When Zr2Ge2SbTe (P4mm) is calculated with PBEsol with the coupling to phonons, the linear specific heat coefficient is 5.63 mJ/(mol K²).